Calculations on Bi substituting for Te in Sn2S3Te [P3m1] (1 in 4) with TM yield a density of states within about 0.4 eV of the Fermi energy of 0.249 states/eV per atom.